Crystal & Space group & Case & Theory & Conduction band minimum below the vacuum level [eV] \\
\hline
Y2Sc3N5 & I4/mmm & (110) surface, 4.7 Å film & DFT-r2SCAN & 2.23 \\